Calculated properties

Q: What does PET-OMAD-S (machine-learned potential) give for Zn4OTe3 (space group P-43m) (+3% biaxial strain in the (001) plane, other dimensions held)?
A: The lowest zone-center optical phonon frequency (negative if imaginary) is 64.41 1/cm.

Task: estimate the GGA-PBEsol result for Hf2SnSb3 (space group P-4m2) (+0.75% equibiaxial strain in (100)).
Answer: lowest zone-center optical phonon frequency (negative if imaginary) 61.89 1/cm

Q: What does r²SCAN give for KMgRhCl6 (space group P312)?
A: The lowest zone-center optical phonon frequency (negative if imaginary) is 75.09 1/cm, the ε∞ (isotropic average) is 3.011, the n∞ (orientational average) is 1.735 and the birefringence (ne − no) is -0.178.

Q: What does GGA-PBEsol give for MgHg2SSe2 (space group Cmc21)?
A: The lowest zone-center optical phonon frequency (negative if imaginary) is 23.63 1/cm.

Q: What does r²SCAN give for dicopper tin trisulfide (space group Imm2) (+2% biaxial strain in (001), no Poisson relaxation)?
A: The lowest zone-center optical phonon frequency (negative if imaginary) is 65.93 1/cm.

Task: estimate the GGA-PBEsol result for GeSi7C2 (space group R3m) (-3% biaxial strain in the (0001) plane).
Answer: lowest zone-center optical phonon frequency (negative if imaginary) 63.94 1/cm

Q: What does r²SCAN give for Zn3SeTe2 (space group P3m1)?
A: The lowest zone-center optical phonon frequency (negative if imaginary) is 40.57 1/cm, the Tr(κL)/3 at room temperature is 10.34 W m⁻¹ K⁻¹, the κL (⊥ c, 300 K) is 10.43 W m⁻¹ K⁻¹, the lattice thermal conductivity κL along c at room temperature is 10.14 W m⁻¹ K⁻¹ and the κl,avg (300 K, no isotope scattering) is 10.74 W m⁻¹ K⁻¹.

Task: estimate the PBEsol+SOC result for GeSi7 (space group Cm).
Answer: lowest zone-center optical phonon frequency (negative if imaginary) 89.97 1/cm

Task: estimate the r²SCAN result for MgLa2 (space group Cmcm) (-1% equibiaxial strain in (001)).
Answer: lowest zone-center optical phonon frequency (negative if imaginary) 20.47 1/cm

Q: What does GGA-PBEsol give for LaMgAg (space group I4/mmm)?
A: The lowest zone-center optical phonon frequency (negative if imaginary) is 66.61 1/cm, the ρph(300 K) in the ab plane is 63.99 μΩ cm, the ρph(300 K) along c is 84.46 μΩ cm, the electron-phonon mass enhancement parameter λ is 0.734 and the 300 K electron mean free path is 2.584 nm.

Q: What does HSE06 give for monoclinic WO3 (space group P21/c) (remark: doubtful: the cells may differ in a second way, such as a distortion that only some of them made, so their differences needn't come from the stated change)?
A: The lowest zone-center optical phonon frequency (negative if imaginary) is 34.82 1/cm.

Q: What does GGA-PBEsol give for Y2AuZn (space group Pm)?
A: The lowest zone-center optical phonon frequency (negative if imaginary) is 90.31 1/cm.

Q: What does GGA-PBEsol give for Al3P2As (space group P3m1)?
A: The lowest zone-center optical phonon frequency (negative if imaginary) is 75.11 1/cm, the ε∞ (isotropic average) is 8.729, the n∞ (orientational average) is 2.954 and the birefringence (ne − no) is -0.001.

Task: estimate the GGA-PBEsol result for Cs2KOBr (space group P4/mmm).
Answer: lowest zone-center optical phonon frequency (negative if imaginary) -25.16 1/cm

Q: What does r²SCAN give for hexagonal magnesium boron nitride (+1.5% equibiaxial strain in (0001))?
A: The lowest zone-center optical phonon frequency (negative if imaginary) is 52.75 1/cm.

Q: What does HSE06 give for CaMg2Ag2 (space group I4/mmm) (+1% equibiaxial strain in (100))?
A: The lowest zone-center optical phonon frequency (negative if imaginary) is 79.29 1/cm.